DFT results

With MACE-MPA-0 (machine-learned potential), we obtain for ordered PbZr₀.₅Ti₀.₅O₃ (space group Amm2) (remark: without LO-TO splitting) a highest zone-center phonon of 786 cm⁻¹.

Calculations on Fe3Co2Pt (space group P4/mmm) with DFT (PBE) (remark: without LO-TO splitting) yield a highest zone-center phonon of 264 cm⁻¹.

With PET-OMat-S (machine-learned potential), we obtain for ordered Ta₀.₅Nb₀.₅P (space group Imm2) (remark: without LO-TO splitting) a highest zone-center phonon of 382 cm⁻¹.

With DFT-LDA, we obtain for Ag₂HgSiTe₄ (space group I-42m) (remark: without LO-TO splitting) a highest zone-center phonon of 344 cm⁻¹.

With PET-OMAD-S+D3(BJ) (machine-learned potential), we obtain for Hf₃SeS₅ (space group P31m) (remark: without LO-TO splitting) a highest zone-center phonon of 327 cm⁻¹.

With DFT (PBE), we obtain for In3PAsSb (space group Imm2) (remark: without LO-TO splitting) a highest zone-center phonon of 273 cm⁻¹.

With PET-OMat-S (machine-learned potential), we obtain for TaW₂N₃ (space group P-6m2) (remark: without LO-TO splitting) a highest zone-center phonon of 485 cm⁻¹.

With DFT (PBE), we obtain for ordered W₀.₅Mo₀.₅GeSi (space group Cm) (remark: without LO-TO splitting) a highest zone-center phonon of 359 cm⁻¹.

Calculations on ordered InSe₀.₅S₀.₅ (space group R3m) with PBE+D3(BJ) (remark: without LO-TO splitting) yield a highest zone-center phonon of 261 cm⁻¹.

Calculations on PdNiSi₂ (space group P2₁/m) with MACE-MPA-0 (machine-learned potential) (remark: without LO-TO splitting) yield a highest zone-center phonon of 352 cm⁻¹.

With DFT (PBEsol), we obtain for Al₂CS (space group R3m) (remark: without LO-TO splitting) a highest zone-center phonon of 731 cm⁻¹.

With MACE-MPA-0 (machine-learned potential), we obtain for ordered Sn₀.₅Ge₀.₅Se₀.₅Te₀.₅ (space group R3m) (remark: without LO-TO splitting) a highest zone-center phonon of 168 cm⁻¹.

Calculations on InCu₃O₂ (space group R-3m) with MACE-MPA-0 (machine-learned potential) (remark: without LO-TO splitting) yield a highest zone-center phonon of 610 cm⁻¹.

Calculations on Sn4S7Se (space group Pm) with PET-MAD-S 1.6+D3(BJ) (machine-learned potential) (remark: without LO-TO splitting) yield a highest zone-center phonon of 345 cm⁻¹.

With PET-OMat-S (machine-learned potential), we obtain for NaY₂ScS₄ (space group C2/m) (remark: without LO-TO splitting) a highest zone-center phonon of 284 cm⁻¹.

With SevenNet-l3i5 (machine-learned potential), we obtain for MoCrAl (space group I4mm) (remark: without LO-TO splitting) a highest zone-center phonon of 319 cm⁻¹.

Calculations on ordered Sc₀.₆Ga₀.₄N (space group C2/m) with PET-OMAD-S+D3(BJ) (machine-learned potential) (remark: without LO-TO splitting) yield a highest zone-center phonon of 682 cm⁻¹.

With DFT (PBEsol), we obtain for TaNbC (space group P3m1) (remark: without LO-TO splitting) a highest zone-center phonon of 652 cm⁻¹.

Calculations on TiIrO₄ (space group Cmmm) with MACE-MPA-0 (machine-learned potential) (remark: without LO-TO splitting) yield a highest zone-center phonon of 664 cm⁻¹.

With PET-OMAD-S (machine-learned potential), we obtain for Ti2CSi (space group P21/m) (remark: without LO-TO splitting) a highest zone-center phonon of 656 cm⁻¹.

With DFT (PBEsol), we obtain for Ta₂MoCo (space group Fm-3m) (remark: without LO-TO splitting) a highest zone-center phonon of 240 cm⁻¹.

Calculations on HfZrSi2 (space group P21/m) with PET-OMat-S (machine-learned potential) (remark: without LO-TO splitting) yield a highest zone-center phonon of 389 cm⁻¹.

With DFT (PBEsol), we obtain for SrCaSbI (space group P4/mmm) (remark: without LO-TO splitting) a highest zone-center phonon of 167 cm⁻¹.

With DFT (PBE), we obtain for ZrTiInN (space group P-6m2) (remark: without LO-TO splitting) a highest zone-center phonon of 515 cm⁻¹.

Calculations on Li4MgHg2Ge (space group R3m) with DFT (PBEsol) (remark: without LO-TO splitting) yield a highest zone-center phonon of 362 cm⁻¹.

Calculations on RuPd₂NiGe₂ (space group P4/nmm) with SevenNet-0 (machine-learned potential) (remark: without LO-TO splitting) yield a highest zone-center phonon of 306 cm⁻¹.

With DFT (PBEsol), we obtain for HfZrN (space group Cmmm) (remark: without LO-TO splitting) a highest zone-center phonon of 567 cm⁻¹.

With DFT (PBEsol), we obtain for ordered Ta₀.₅Nb₀.₅C (space group P-6m2) (remark: without LO-TO splitting) a highest zone-center phonon of 696 cm⁻¹.

With DFT (PBE), we obtain for Ag₂ZnSnO₄ (space group C2/m) (remark: without LO-TO splitting) a highest zone-center phonon of 596 cm⁻¹.

With PBE+D3(BJ), we obtain for ReSTe (space group P63mc) (remark: without LO-TO splitting) a highest zone-center phonon of 379 cm⁻¹.

Calculations on CoCuSi₄ (space group R-3m) with DFT (PBE) (remark: without LO-TO splitting) yield a highest zone-center phonon of 356 cm⁻¹.

With PET-OMAD-S (machine-learned potential), we obtain for ordered W₀.₅Mo₀.₅Si₂ (space group C2/m) (remark: without LO-TO splitting) a highest zone-center phonon of 429 cm⁻¹.